DFT results

aqueous Ge-O scission with H₃PO₄ as the etching species (GeCl(OH)₂-OGeH₃ cluster for GeO₂), with 3 extra explicit water molecules and 1 M etchant, via an associative route | ωB97M-V/SMD//B3LYP-D4 (remark: this method missed its lab check) | gas-phase electronic part of the Gibbs energy barrier at 25 °C: -135.6 kJ/mol | continuum solvation part of the Gibbs energy barrier at 25 °C: 97.3 kJ/mol | zero-point part of the Gibbs energy barrier at 25 °C: 7.2 kJ/mol | thermal enthalpy part of the Gibbs energy barrier at 25 °C: -3.1 kJ/mol